First-principles data

the dissociation of adsorbed CH$_{3}$CH$_{2}$CH$_{2}$CH into adsorbed CH$_{3}$CH$_{2}$CH$_{2}$C and H on the Ni/Si-terminated NiSi(111) surface was studied in RPBE//rev-vdW-DF2 (remark: not checked against measurements), where its energy change of the surface reaction, each species adsorbed on its own equals 0.10 eV.
The reaction O-[C6H11]* + MoCl5 → O-MoCl4* + [C6H11]Cl at a full inhibitor layer of 3-hexyne (bound by hexyne + H* → C6H11*; 2.7 per nm²), less one molecule per cell, on model native oxide of Mo: a-MoO$_{3}$, 4.1 OH nm⁻² (simulation cell cross-section 1.46 nm²) was studied in rev-vdW-DF2//r2SCAN+rVV10 (remark: not checked against measurements; a structure isn't fully relaxed; one patch of a glass that a learned potential made), where its reaction energy to the adsorbed products, relative to the separated reactants equals 0.25 eV.
The reaction [C4H7O]* + HfI4 → I* + [C4H7O]HfI3* at a full inhibitor layer of butanal (bound by butanal → C4H7O* + ½ H2; 3.8 per nm²) on clean Ru(0001) (simulation cell cross-section 1.57 nm²) was studied in rev-vdW-DF2//r2SCAN+rVV10 (remark: not checked against measurements), where its reaction energy to the adsorbed products, relative to the separated reactants equals -1.45 eV.
Within optB88-vdW//rev-vdW-DF2, the H-transfer step from adsorbed BHN(CH$_{3}$)$_{2}$ to the Mo(110) surface, BHN(CH$_{3}$)$_{2}$* → BN(CH$_{3}$)$_{2}$* + H* (remark: not checked against measurements) is found to have an energy change of the surface reaction, each species adsorbed on its own of -0.04 eV.